Simulation summary

ZrSiC2 (space group P3m1) / RPBE / directionally averaged hole effective mass (harmonic mean): 0.240 m_e